Calculated properties

At the DFT (r2SCAN) level, YCuMg3S5 [Cmcm] shows a net magnetization of 0.00 Bohr magnetons per atom. According to G0W0 with spin-orbit coupling, rhombohedral Pb2YSbO6 [R3] has a theoretical band gap Eg of 4.25 eV. According to DFT (r2SCAN), tetragonal SrZnO2 (strontium zincate) [P4/mmm] has a G-modulus of 60 GPa and a Young's modulus of elasticity of 153 GPa. At the DFT (r2SCAN) level, orthorhombic KMn5Ge3 [Cmcm] shows a net magnetization of 0.00 Bohr magnetons per atom. At the hybrid DFT (HSE06) level, triclinic Ba3PdV4(PO4)8 [P1] (remark: the magnetic order is undecided) shows a largest local moment of 0.79 Bohr magnetons, a magnetic polarization J of 0.07 T and an energetic preference for ferromagnetism over the lowest-lying alternative ordering of 0.0 meV per magnetic atom. According to DFT (r2SCAN), the γ-ZrNiH3 (021) surface (no spin) has a work function of 4.67 eV. At the r²SCAN+rVV10 level, monoclinic Sn2AsTe [P2/m] shows a bulk modulus B0 of 36 GPa. At the DFT (r2SCAN) level, a C interstitial in cubic Mg4Rh3Pt9 [Pm-3m] shows an interstitial carbon binding energy of 0.97 eV, a partial atomic volume of a single added C atom of 6.9 Å³ and a change in total magnetic moment of the cell on adding one C atom of 0.00 Bohr magnetons.